First-principles data

HSEsol gives a sheet of Al2Ga4Se3S3 (remark: doubtful: it includes the strain energy of another functional's geometry) an enthalpy of mixing from the two-dimensional end members Ga₂SeS and Al₂SeS of the same structure type of 1.050 meV per atom.

PET-OMAD-S (machine-learned potential) gives a free-standing 2D crystal of Al₅GaSe₃S₃ an enthalpy of mixing from the two-dimensional end members Ga₂SeS and Al₂SeS of the same structure type of 3.299 meV per atom.